{"formula": "rhombohedral Y₃ScC₂", "sg": "R-3m, No. 166", "xc": "HSE12s", "S-wave velocity of the polycrystalline material [km s⁻¹]": 3.014, "Debye characteristic temperature from elastic data [K]": 357.9}
{"formula": "Ag2HgPbS2Te2", "sg": "Fmm2", "xc": "rVV10", "near-Fermi-level density of states (DOS, window half-width ≈ 0.2 eV) [states/eV per atom]": 0.509}
{"formula": "tetragonal LaAgOSe", "sg": "P4/nmm, No. 129", "case": "+2% uniaxial strain along [001]", "xc": "r²SCAN+D3(BJ)-ATM", "remark": "without LO-TO splitting", "highest optical phonon frequency at Γ [cm-1]": 443}
{"formula": "orthorhombic CoPtNi₂", "sg": "F222, No. 22", "xc": "HISS", "remark": "doubtful: the cell isn't fully relaxed", "near-Fermi-level density of states (DOS, window half-width ≈ 0.4 eV) [states/eV per atom]": 0.265, "spin polarization near EF [%]": -28.70, "largest single-site spin moment (m_max) [μ_B]": 2.331}
{"formula": "monoclinic CdHgSe₂", "sg": "Cm, No. 8", "case": "-1.5% biaxial strain in the (001) plane", "xc": "r2SCAN meta-GGA", "a-axis lattice constant [Å]": 15.85, "unit-cell parameter b [Å]": 4.295, "unit-cell parameter c [Å]": 7.604, "crystal density [g/cm³]": 6.771, "average distance from each atom to its closest neighbor [Å]": 2.651, "shortest Cd–X distance (X in the first shell) [Å]": 2.644}
{"formula": "InBr2Cl", "sg": "C2", "xc": "rVV10", "cell volume per atom [Å^3/atom]": 30.1}
{"formula": "hexagonal CaYPt₄In₂", "sg": "P-6m2, No. 187", "xc": "optB88-vdW", "formation energy from the elements [eV/atom]": -0.90}
{"formula": "trigonal TiSn₃C₄", "sg": "P3m1, No. 156", "xc": "PET-MAD-S 1.6 (machine-learned potential)", "min. optical phonon freq. at Γ (imag. as negative) [cm-1]": 73.88}
{"formula": "Na2LiSbS4", "sg": "P-42m", "xc": "PET-OMat-S (machine-learned potential)", "cell volume per atom [Å^3/atom]": 37.4}
{"formula": "cubic Pt₇Ni", "sg": "Fm-3m, No. 225", "case": "-1% biaxial strain in the (001) plane", "xc": "r²SCAN+rVV10", "cell volume per atom [Å^3/atom]": 14.6}
{"formula": "trigonal GaWCN", "sg": "P3m1, No. 156", "xc": "DFT (PBEsol)", "compression modulus [GPa]": 211}
{"formula": "trigonal Cu₂Ga₂S₃Te", "sg": "P3m1, No. 156", "xc": "r²SCAN+D3(BJ)", "near-Fermi-level density of states (DOS, window half-width ≈ 0.2 eV) [states/eV per atom]": 0.229}